Simulation summary

Calculations on the hafnium–thallium neutral-atom pair in isolation (lowest-energy spin-unrestricted solution found) with scalar-relativistic LDA (remark: unlike r2SCAN's) yield a N↑ − N↓ at 1.6 Å separation of 1 and a N↑ − N↓ at 2.4 Å separation of 1.